Formula  Symmetry  System  Method  Result
CuAu-type In₀.₅Ga₀.₅P  -  -  r²SCAN  mean onsite force constant of the indium atoms 156 N/m; mean onsite force constant of the gallium atoms 149 N/m; mean onsite force constant of the phosphorus atoms 181 N/m
rhombohedral ordered Hf₀.₇₅Zr₀.₂₅S₂  R-3m, rhombohedral  -  r2SCAN+rVV10  binding energy per atom relative to free atoms (SOC included) 5.91 eV atom⁻¹
orthorhombic PbAlO₄B  Pnma, orthorhombic  at 300 K  r²SCAN  κ_lat 5.1 W/m-K; monoisotopic lattice thermal conductivity 5.1 W/m-K; lattice thermal conductivity at a crystallite size of 100 nm 3.6 W/m-K; lattice contribution to the thermal diffusivity 2.2 mm²/s; constant-volume heat capacity 2.32 MJ/(m³ K); anharmonic phonon linewidth as a percentage of phonon frequency (weighted by heat capacity) 1.7
orthorhombic Nb₈BaO₁₄  Pbam, orthorhombic  at 600 K  r²SCAN  ω at 50% κph accumulation (100 nm grains) 74 cm-1; ω at 90% κph accumulation (100 nm grains) 214 cm-1
alpha-lanthanum metaborate  -  holes  HSE06 + SOC  Seebeck coefficient at 900 K and a carrier concentration of 1e+18 cm⁻³ 808 μV K⁻¹; Seebeck coefficient at 900 K and a carrier concentration of 1e+19 cm⁻³ 610 μV K⁻¹; Seebeck coefficient at 900 K and a carrier concentration of 1e+20 cm⁻³ 411 μV K⁻¹; Seebeck coefficient at 900 K and a carrier concentration of 1e+21 cm⁻³ 211 μV K⁻¹
monoclinic MoCr₃Se₈  Pm, monoclinic  at 600 K  r2SCAN+rVV10  ω at 50% κph accumulation (100 nm grains) 71 cm-1; ω at 90% κph accumulation (100 nm grains) 118 cm-1
trigonal NbAl₃Ca₃Si₂O₁₄  P321, trigonal  -  r²SCAN  average linear CTE at 1000 K 10.0 ppm/K; average linear CTE at 1300 K 10.1 ppm/K
monoclinic C₆H₆CaCl₂N₂O  Pc, monoclinic  -  r²SCAN  NLO coefficient d_powder 0.66 pm/V; largest nonlinear optical coefficient d with fundamental and second harmonic polarised in the same direction 1.53 pm/V; Miller δ 0.148 pm/V